Calculated properties

r2SCAN+rVV10 run on Si0.5Ge0.5(100) surface with OH on the Si atom and H on the Ge atom of every dimer, on alternating sides of the dimer row, etch step (*Ge)(*GeH)(*Si)Si(OH) + H2O(g) + H2O(g) → (*Ge)(*Si)Si(OH)2 + *GeH2 + H2O(g) (H2O breaking the Si-Ge dimer bond, with a second H2O as the proton's relay), central Si, starting bonds to O/Si/Ge/Ge = 1.66/2.36/2.40/2.46 Å, dissociation of the 2.46 Å bond, 1.22 nm² per cell (remark: its k-points omit Γ, so the gap may be too wide; one random arrangement of the alloy) finished: energy of the highest occupied state of the initial slab, referenced to vacuum = -4.73 eV, vacuum-aligned LUMO level of the starting slab = -3.24 eV, highest occupied eigenvalue of the reacted slab, referenced to the vacuum level, with no gas-phase products present = -4.78 eV
r2SCAN+rVV10 run on hydroxylated α-cristobalite SiO2(101) (single silanols, 4.9 OH/nm²), reaction O-WF5* + H → O-WF4* + HF (ligand's removal by a hydrogen atom; following O-H* + WF6 → O-WF5* + HF; the grafted W is bonded to one O of the surface), cell area 1.63 nm² finished: E_HOMO (slab, vs. vacuum, after reaction, any gas product removed) = -5.38 eV, slab LUMO energy relative to vacuum after the reaction step (any gaseous product removed) = -4.40 eV, change in outward dipole moment per cell from the pre-reaction to the post-reaction surface (any gaseous product removed) = -0.34 e Å
r2SCAN+rVV10 run on originally adsorbate-free Si(100) with buckled dimer rows in p(2×2) order, with 13.5 Cl nm⁻² added by adsorption, 1.18 nm² supercell (remark: a rebuilt layer, which a real surface needn't reach; this method missed its lab check on level shifts) finished: valence band maximum of the slab relative to vacuum = -6.35 eV, absolute conduction band edge energy of the slab (vacuum scale) = -4.77 eV
r2SCAN+rVV10 run on initially bare monoclinic HfO2 (-111) surface after exchanging 1.5 O nm⁻² for 2 Br apiece, 1.31 nm² supercell finished: valence band maximum of the slab relative to vacuum = -7.00 eV, absolute conduction band edge energy of the slab (vacuum scale) = -3.07 eV